hybrid DFT (HSE06) predicts that triclinic Ti3Au3Zn3AlGa2 (space group P-1, no. 2) has a cell volume per atom of 15.8 A^3/atom.